DFT results

Formula; Space group; Case; Functional; Remark; Result
surface reaction CH₃CH₂CH₂C* → CH₃CH₂CHC* + H* over η2-CuAl(001) (Al/Cu termination, b < c < a setting); -; -; RPBE//rev-vdW-DF2; not checked against measurements; reaction energy (each species adsorbed separately) 0.64 eV
orthorhombic MgO₂Zn; Pmc2₁, orthorhombic; potassium interstitial (Kᵢ), ordered alloy; r2SCAN with HSE06 band edges; a lower state may be missing; "highest stable charge 1 e; lowest stable charge 0.00 e"
Al₂O₃-on-GaN heterostructure with (0001) substrate orientation; -; "O atom (bonded to 3 Al at 1.73 to 1.90 Å; 4.3 Å from the defect's centre; 2.9 Å into the amorphous Al2O3 from the interface at the Ga face (0001) of GaN) at interstitial H (charge -1; 3.3 Å into the amorphous Al2O3 from the interface at the Ga face (0001) of GaN) in a stack"; PBEsol ΔSCF on HSE06 geometries; "atoms' shifts narrowly missed their lab check; one small model of the interface; the glass has partly ordered; includes a wider rearrangement of the stack"; "core-level O 1s binding-energy shift (relative to the same atom without the defect) -0.08 eV; initial-state part of the O 1s shift (relative to the same atom without the defect) -0.07 eV; final-state (screening) part of the O 1s shift (relative to the same atom without the defect) -0.01 eV"
8-formula-unit perovskite BaTiO₃ cell containing 1 Mg in place of Ti and 1 vacant O site; -; lowest-energy config. found, stress = 0, SG Cm; PBEsol; not checked against measurements; calculated band gap 1.93 eV
reaction TiF₄(g) + 12 SiH₂I₂(g) → TiSi₂(s) + 6 SiI₄(g) + 4 SiH₃F(g) + 6 H₂(g); -; -; r2SCAN+rVV10//rev-vdW-DF2; this method missed its lab check, putting depositions too far uphill; "electronic reaction energy -0.39 eV; reaction free energy with each gas at 1 bar (200 °C) -1.03 eV; reaction free energy with each gas at 1 bar (300 °C) -1.14 eV; reaction free energy with each gas at 1 bar (400 °C) -1.26 eV"
ferroelectric Pca2_1 Hf₀.₅Zr₀.₅O₂(001) film sandwiched between Ta-terminated TaN(111) electrodes under short-circuit conditions; -; 8 cation planes thick, ordered alloy, rock-salt TaN strained to fit the film, abrupt single-domain model, polarization counted from cubic fluorite, with 1/2 O removed and 1/2 N added for each outermost cation at its top interface, polarized away from the top interface; RPBE on r2SCAN+rVV10 geometries; "the same calculation in HSE06 missed its lab check; an electrode reconstructed"; "electron barrier (interface that the polarization points away from) 1.21 eV; electron barrier (interface that the polarization points toward) 1.66 eV; hole barrier (interface that the polarization points away from) 2.96 eV; hole barrier (interface that the polarization points toward) 2.50 eV"
Hf(NMe2)4 adsorbed on fluorinated anatase TiO2(001), with 4.7 terminal F per nm²; -; coverage 0.78 per nm², reacted: split into HfC6H18N3 (on F, O and Ti) and C2H6N (on Ti), 1 Hf-N bond opened; r2SCAN+rVV10; "not checked against measurements; the real surface's reconstruction is left out; other products may be lower"; reactive adsorption energy from the gas (negative if exothermic) -3.56 eV
β-Si3N4(0001) with 6.0 F and 6.0 NH per nm²; -; etch step (*N)2(*NH)SiF + HF(g) → (*N)(*NH)SiF2 + *NH (HF breaking the Si-N back bond (to *N)), 1.50 nm² cell; transition-state theory on HSE06-D3(BJ)//r2SCAN+rVV10 with a ωB97M-V cluster correction; r2SCAN+rVV10 missed its lab check on barriers; "log10 of the rate of crossing the barrier in s⁻¹ (from the gas at 1 Torr, per free site, 25 °C) -15.3; log10 of the rate of crossing the barrier in s⁻¹ (from the gas at 1 Torr, per free site, 250 °C) -7.8; log10 of the rate of crossing the barrier in s⁻¹ (from the gas at 1 Torr, per free site, 600 °C) -3.8; log10 of the rate constant of crossing the barrier in s⁻¹ (from the adsorbed state, 25 °C) -8.1"
the reaction CH2CH(CH2)O* + O* → CH2CH(CH)O* + OH* on Ir(100); -; -; r2SCAN+rVV10//rev-vdW-DF2; the same calculation in rev-vdW-DF2 missed its lab check; activation barrier from the separately adsorbed reactants 1.03 eV
AsGa; -; chromium-for-gallium substitution (CrGa), 1×10^20 uncharged defects per cm³, each with 3 unpaired electrons; HSE06 (partly with r2SCAN force constants) + T-matrix and Boltzmann transport; "the same calculation in r2SCAN missed its lab check; leaves out scattering by the defect's spin or reorientation; rough, as its electronic state depends on the k-points; rough, as an atom is too loosely held to be harmonic"; "lattice thermal conductivity at 200 K 20.7 W/(m K); lattice thermal conductivity at 400 K 13.8 W/(m K); lattice thermal conductivity at 600 K 10.2 W/(m K)"
monoclinic ZrO2; P21/c; N on O's site, on the O site with 3 Zr neighbours at a mean 2.09 Å, net spin 1 μB at charge +4 and 0 μB at charge +3, in a metastable form at charge +3; HSE06; "it has rearranged away from the named sites; one charge is never the lowest (negative U); other motions may carry the capture; such barriers missed their lab check, and real ones can be far lower"; Marcus capture barrier (electron capture at charge +4) 0.41 eV
InAl3P4; P-43m; interstitial Mo, an ordered alloy; r²SCAN; -; "distance from the Mo atom to its nearest neighbour, Al (charge +3) 2.64 Å; distance from the Mo atom to its nearest neighbour, Al (charge +2) 2.56 Å; distance from the Mo atom to its nearest neighbour, Al (charge +1) 2.53 Å; distance from the Mo atom to its nearest neighbour, Al (charge 0) 2.51 Å"
a-InGaZnO (In:Ga:Zn = 4:1:1); -; "O atom (of a hydroxyl; neighbours Ga at 1.98 Å (which has 4 O), Zn at 2.05 Å (4 O), In at 2.23 Å (6 O); H at 1.023 Å; 1.02 Å from the defect) at interstitial H (charge +1; as a hydroxyl; nearest metals Zn at 2.4 Å, Ga at 2.5 Å, In at 2.6 Å, In at 2.8 Å and In at 2.9 Å)"; r2SCAN with a full core hole; "such values missed their lab check; a learned potential made the glass"; "shift of the onset of the O K-edge absorption (relative to the same atom without the defect) 1.88 eV; shift of the centroid of the O K-edge absorption (relative to the same atom without the defect) 1.20 eV"
pristine Cu(100); -; "surface Cu atom (bonded to H and 8 Cu; level with the adsorbate-free surface's top heavy atom) beside reacted SiH3(NiPr2) (split into C6H16NSi (on Cu) and H (on Cu)), adsorbed at a surface density of 0.99 × 10¹⁴ per cm²"; r2SCAN ΔSCF on r2SCAN+rVV10 geometries; "its lab check passed, but had no case like this; other products may be lower"; "core-level Cu 2p3/2 binding energy (from the Fermi level, calibrated to one measured line) 932.67 eV; core-level Cu 2p3/2 binding-energy shift (relative to the substrate's own line) -0.13 eV; initial-state part of the Cu 2p3/2 shift (relative to the substrate's own line) -0.19 eV; final-state (screening) part of the Cu 2p3/2 shift (relative to the substrate's own line) 0.06 eV"
α-Al₂O₃(0001) after hydroxylation, with 5.1 OH/nm² in terminal and 5.1 OH/nm² in bridging positions; -; "Zr atom (in C9H17N2Zr; bonded to 2 N and 5 C, and to O of the surface) of the adsorbed product of the step O-H* + ZrCp(NMe2)3 → O-Zr(C5H5)(NMe2)2* + HNMe2, adsorbed at a surface density of 0.73 × 10¹⁴ per cm²"; r2SCAN+rVV10; the product may have lower forms; "shortest bond length Zr-N 2.03 Å; longest bond length Zr-N 2.04 Å; shortest bond length Zr-C 2.49 Å; longest bond length Zr-C 2.55 Å; bond length Zr-O (to the surface) 2.15 Å; height above the adsorbate-free surface's top heavy atom 1.9 Å"
an O vacancy with added H near the interface of amorphous SiO2 on amorphous InGaZnO4; -; 3.1 Å into the amorphous InGaZnO4 from interface 2; r²SCAN; "one site in one model; the passivant doesn't stay bonded at the defect; its depth differs with its charge; this method missed its lab check"; "O-H bond length (charge state +3) 1.004 Å; harmonic O-H stretch wavenumber (charge state +3) 2951 cm-1; anharmonic O-H stretch wavenumber (charge state +3) 2507 cm-1; harmonic O-D stretch wavenumber (charge state +3) 2149 cm-1; anharmonic O-D stretch wavenumber (charge state +3) 1922 cm-1"
amorphous In-Zn oxide (In:Zn = 1:3); -; "O atom (neighbours Zn at 2.01 Å (which has 4 O), Zn at 2.02 Å (4 O), In at 2.17 Å (5 O), In at 2.36 Å (5 O); 2.58 Å from the defect) at an O vacancy (charge +2; the missing O was bonded to 2 In and 2 Zn; nearest metals In at 2.4 Å, In at 2.5 Å, Zn at 2.5 Å, Zn at 2.9 Å and Zn at 2.9 Å)"; r²SCAN; "such values missed their lab check; a learned potential made the glass; the sign means little, as η is near 1"; "quadrupole coupling C_Q of ¹⁷O -2.03 MHz; field-gradient asymmetry η 0.91"
amorphous Al2SiO5; -; one Ne atom, at one cell's lowest site, centred 2.49 Å from the nearest atom of the undisturbed glass, closest contact Ne to O 2.69 Å; r2SCAN on r2SCAN+rVV10 geometries; "not checked against measurements; a learned potential made the glass; bonds of the glass change; counted from a lower form of the glass"; solution energy (from the free gas, negative if bound) 0.14 eV
amorphous In-Ga-Zn oxide (In:Ga:Zn = 2:1:3); -; "Zn atom (bonded to 4 O; 3.92 Å from the defect) at an O vacancy holding one H (charge -1; as H on metal; the missing O was bonded to 2 In, 1 Ga and 1 Zn; nearest metals In at 2.0 Å, In at 2.2 Å, Zn at 2.5 Å, Ga at 3.0 Å and Zn at 3.1 Å)"; HSE06 on r2SCAN geometries; "such values missed their lab check; a learned potential made the glass; metals trap two of the electrons, and in HSE06 such forms are almost never as stable as charge +1"; quadrupole coupling C_Q of ⁶⁷Zn -21.6 MHz
α-cristobalite SiO₂(101) surface with 4.9 single silanol groups per nm²; -; "band of the Si-O stretch of OH bonded to Si (mixed with the motion of the slab's own bonds; the higher in wavenumber of 2 such; 2 modes per cell) at the reacting site before the step O-HfCl3* + HCOOH → O-HfCl2(O2CH)* + HCl (earlier: HfCl4 binds at O-H and loses Cl as HCl), 1.6 nm² surface cell"; PBEsol; -; mean length of the stretching bonds 1.623 Å
SiO₂/Si₀.₇₅Ge₀.₂₅(001) stack with the Si₀.₇₅Ge₀.₂₅ coherently strained to silicon; -; "Si atom (bonded to 3 Si at 2.35 to 2.41 Å and 1 Ge at 2.58 Å; 3.6 Å from the defect's centre; 7.7 Å into the Si0.75Ge0.25 from the interface) at a Ge vacancy (charge 0; 7.7 Å into the Si0.75Ge0.25 from the interface) in a stack"; PBEsol ΔSCF on HSE06 geometries; "atoms' shifts narrowly missed their lab check; one small model of the interface; the alloy is an ordered stand-in; the frozen core made Si's shifts 12% too large in test molecules"; "core-level Si 2p binding-energy shift (relative to the same atom without the defect) 0.05 eV; initial-state part of the Si 2p shift (relative to the same atom without the defect) 0.22 eV; final-state (screening) part of the Si 2p shift (relative to the same atom without the defect) -0.17 eV"
Si; -; platinum-tin pair (PtSi–SnSi), charge +1, spin 1/2, about Cs symmetry, nucleus: Si with 3 Si at 2.33 to 2.36 Å and 1 Sn at 2.55 Å, 6.22 Å from the atom with the most spin; DD-PBE0 on HSE06 geometries; -; net spin on the atom (in its Voronoi cell) 0.032 electrons
the reaction Al(CH3CH(CH2)CH3)2* + ZrF4* → Al(CH3CH(CH2)CH3)2F* + ZrF3* on Al-terminated D023-ZrAl3(110); -; -; r2SCAN+rVV10//rev-vdW-DF2; this method puts whole depositions too far uphill; reaction energy (each species adsorbed separately) 0.54 eV
a free-standing (001) film of 6 cation layers cut from tetragonal (P42/nmc) HfO2; -; indexed on a 3.6 × 3.6 × 5.2 Å cell, with 1 × (O replaced by 2 F) on each face per 25 Å² cell; one-shot HSE06 on r2SCAN+rVV10 orbitals and geometries; "not checked against measurements; the film left that phase as it relaxed, and what it became depends on the search"; "excess energy per surface area (mean of both faces, relative to the crystal and free HF and H2O at 0 K) -0.488 J/m²; energy relative to the bulk monoclinic (P21/c) phase and free HF and H2O at 0 K 26.5 meV per cation"
a-GaZnO (Ga:Zn = 5:1); -; "Ga atom (neighbours O at 1.85, 1.87 and 1.92 Å; H at 1.60 Å; nearest metal Ga at 2.80 Å; 1.6 Å from the defect) at an O vacancy holding one H (charge -1; as H on metal; the missing O was bonded to 3 Ga; nearest metals Ga at 1.5 Å, Ga at 1.5 Å, Ga at 1.8 Å, Ga at 3.3 Å and Ga at 3.5 Å)"; r²SCAN; "such values missed their lab check; a learned potential made the glass; metals trap two of the electrons"; "quadrupole coupling C_Q of ⁷¹Ga -25.2 MHz; field-gradient asymmetry η 0.52"
F-43m AlAs containing 6.8×10²⁰ cm⁻³ of Te_As defects (3.12% of As sites); -; periodically repeated neutral dopants, lattice constants fixed at the undoped r2SCAN values, no SOC; TASK on r2SCAN geometries; not checked against measurements; Fermi level above the conduction band edge 0.330 eV
In interstitial near the amorphous HfO₂/amorphous In₃GaZn₂O₈ interface; -; a-HfO₂, 0.5 Å from interface 1, bonding 5 O (charge +3) / 5 O + 1 Zn (charge +1); r²SCAN; "one site in one model; includes a wider rearrangement of the stack; the defect moves or rebonds away from this site; not converged with the cell's size; the same calculation in HSE06 missed its lab check"; effective correlation energy U (charge +2) -1.59 eV
SiMe3Cl adsorbed on diamond(111), with one H on each top C atom; -; coverage 1.14 per nm², intact; ωB97M-V//r2SCAN+rVV10; not checked against measurements; adsorption energy (negative if bound) -0.41 eV
wurtzite AlN; P63mc; Y on Al's site next to a vacancy of N, charge -1, spin 1, about Cs symmetry, nucleus: N with 4 Al at 1.86 to 1.95 Å, 3.65 Å from the atom with the most spin, mean of 2 alike; DD-PBE0 on HSE06 geometries; the ground state is unsure; "isotropic ¹⁴N hyperfine coupling a 12.9 MHz; axial ¹⁴N hyperfine coupling b (A∥ = a + 2b) 1.28 MHz; quadrupole coupling eQVzz/h of ¹⁴N 0.12 MHz; net spin on the atom (in its Voronoi cell) 0.060 electrons"
Hf₀.₅Zr₀.₅O₂:(Ba,Ta) in the polar Pca2₁ phase, on 6.25% and 12.5% of cation sites respectively; -; mechanically free, single SQS configuration Hf₁₃Zr₁₃Ta₄Ba₂O₆₄, uniform polarization flip, spacer layers turn polar and polar layers turn into spacers; r²SCAN; "the same calculation in r2SCAN+rVV10 missed its lab check; another path to the same state is lower; real films switch at far lower fields"; "intrinsic coercive field from the path's steepest slope (forward) 7.8 MV/cm; intrinsic coercive field from the path's steepest slope (backward) 6.5 MV/cm"
bare amorphous InGaZnO4; -; "band of the rock of CH3 bonded to Al (mixed with the rock of CH3 bonded to Ga; the highest in wavenumber of 4 such; one mode per cell) at the reacting site before the step AlMe2* → AlMe* + Me* (earlier: AlMe3 monomer dissociates at its bond to Me), 1.2 nm² cell"; r2SCAN+rVV10; "not checked against measurements; one small patch, and a learned potential made the glass"; infrared intensity (per cell, field normal to the surface) 3.7 km/mol
zinc-blende ZnSe; F-43m; interstitial H, net spin 1 μB at charge 0 and 0 μB at charge -1; r²SCAN; "one charge is never the lowest (negative U); one vibration describes it poorly; from an extrapolated curve; such barriers missed their lab check, and real ones can be far lower"; "Marcus capture barrier (electron capture at charge 0) 0.01 eV; classical capture barrier from the configuration-coordinate curves (hole capture at charge -1) 0.02 eV; Marcus capture barrier (hole capture at charge -1) 0.00 eV"